compound, space group, theory, shortfall of the RPA's cohesive energy [eV per atom]
BaSe2S, P-421m, derived from diffusion Monte Carlo on cohesion (with LDA's fixed nodes) and from the RPA on formation and cohesion (on r2SCAN's orbitals), 0.17
Ba3Si4P6, P21/m, derived from diffusion Monte Carlo on cohesion (with LDA's fixed nodes) and from the RPA on formation and cohesion (on r2SCAN's orbitals), 0.06
SrAl2As2O7, "R-3, #148", derived from diffusion Monte Carlo on cohesion (with LDA's fixed nodes) and from the RPA on formation and cohesion (on r2SCAN's orbitals), 0.23
(C5H9N2)(HF2), "P21/m, #11", derived from diffusion Monte Carlo on cohesion (with LDA's fixed nodes) and from the RPA on formation and cohesion (on r2SCAN's orbitals), 0.24
Na3BeH5, "I4/mcm, #140", derived from diffusion Monte Carlo on cohesion (with LDA's fixed nodes) and from the RPA on formation and cohesion (on r2SCAN's orbitals), 0.06
BaSeF, "Cmce, #64", derived from diffusion Monte Carlo on cohesion (with LDA's fixed nodes) and from the RPA on formation and cohesion (on r2SCAN's orbitals), 0.20
LiC3H2N7·H2O, "P-1, #2", derived from diffusion Monte Carlo on cohesion (with LDA's fixed nodes) and from the RPA on formation and cohesion (on r2SCAN's orbitals), 0.21
Ba2Ca2Sb2O, "I4/mmm, #139", derived from diffusion Monte Carlo on cohesion (with LDA's fixed nodes) and from the RPA on formation and cohesion (on r2SCAN's orbitals), 0.05
BaSF, "Cmce, #64", derived from diffusion Monte Carlo on cohesion (with LDA's fixed nodes) and from the RPA on formation and cohesion (on r2SCAN's orbitals), 0.15
beta-white P, -, derived from diffusion Monte Carlo on cohesion (with LDA's fixed nodes) and from the RPA on formation and cohesion (on r2SCAN's orbitals), 0.03
Ba3SrI8, "I4/mmm, #139", derived from diffusion Monte Carlo on cohesion (with LDA's fixed nodes) and from the RPA on formation and cohesion (on r2SCAN's orbitals), 0.18
cubic BaF2, Fm-3m, derived from diffusion Monte Carlo on cohesion (with LDA's fixed nodes) and from the RPA on formation and cohesion (on r2SCAN's orbitals), 0.19
Sr2O(CN2), "Pnma, #62", derived from diffusion Monte Carlo on cohesion (with LDA's fixed nodes) and from the RPA on formation and cohesion (on r2SCAN's orbitals), 0.20
AlSI, "Pca21, #29", derived from diffusion Monte Carlo on cohesion (with LDA's fixed nodes) and from the RPA on formation and cohesion (on r2SCAN's orbitals), 0.19
Ba2SrSeO6, "Fm-3m, #225", derived from diffusion Monte Carlo on cohesion (with LDA's fixed nodes) and from the RPA on formation and cohesion (on r2SCAN's orbitals), 0.05
Mg6SiO8, "Fm-3m, #225", derived from diffusion Monte Carlo on cohesion (with LDA's fixed nodes) and from the RPA on formation and cohesion (on r2SCAN's orbitals), 0.18
Sr-åkermanite (Sr2MgSi2O7), P-421m, derived from diffusion Monte Carlo on cohesion (with LDA's fixed nodes) and from the RPA on formation and cohesion (on r2SCAN's orbitals), 0.26
Mg2SeS, "P-4m2, #115", derived from diffusion Monte Carlo on cohesion (with LDA's fixed nodes) and from the RPA on formation and cohesion (on r2SCAN's orbitals), 0.15
SrMg2N2, "P-3m1, #164", derived from diffusion Monte Carlo on cohesion (with LDA's fixed nodes) and from the RPA on formation and cohesion (on r2SCAN's orbitals), 0.09
β-NaFeO2-type MgSiN2, -, derived from diffusion Monte Carlo on cohesion (with LDA's fixed nodes) and from the RPA on formation and cohesion (on r2SCAN's orbitals), 0.18
LiCl, "P63mc, #186", derived from diffusion Monte Carlo on cohesion (with LDA's fixed nodes) and from the RPA on formation and cohesion (on r2SCAN's orbitals), 0.21
Ba2Sb2O7, "Imma, #74", derived from diffusion Monte Carlo on cohesion (with LDA's fixed nodes) and from the RPA on formation and cohesion (on r2SCAN's orbitals), 0.31
AsP, "R3m, #160", derived from diffusion Monte Carlo on cohesion (with LDA's fixed nodes) and from the RPA on formation and cohesion (on r2SCAN's orbitals), 0.02
SrAlSiN3, "Cc, #9", derived from diffusion Monte Carlo on cohesion (with LDA's fixed nodes) and from the RPA on formation and cohesion (on r2SCAN's orbitals), 0.19
AlSbO4, "Cmmm, #65", derived from diffusion Monte Carlo on cohesion (with LDA's fixed nodes) and from the RPA on formation and cohesion (on r2SCAN's orbitals), 0.29
akimotoite (MgSiO3), -, derived from diffusion Monte Carlo on cohesion (with LDA's fixed nodes) and from the RPA on formation and cohesion (on r2SCAN's orbitals), 0.26
SrMg2Sb2, P-3m1, derived from diffusion Monte Carlo on cohesion (with LDA's fixed nodes) and from the RPA on formation and cohesion (on r2SCAN's orbitals), 0.02
SrCa2P2, "P-3m1, #164", derived from diffusion Monte Carlo on cohesion (with LDA's fixed nodes) and from the RPA on formation and cohesion (on r2SCAN's orbitals), 0.16
Mg3Te2Se, Cc, derived from diffusion Monte Carlo on cohesion (with LDA's fixed nodes) and from the RPA on formation and cohesion (on r2SCAN's orbitals), 0.20
BeSeO4, "I-4, #82", derived from diffusion Monte Carlo on cohesion (with LDA's fixed nodes) and from the RPA on formation and cohesion (on r2SCAN's orbitals), 0.23
alpha-SeO2, -, derived from diffusion Monte Carlo on cohesion (with LDA's fixed nodes) and from the RPA on formation and cohesion (on r2SCAN's orbitals), 0.12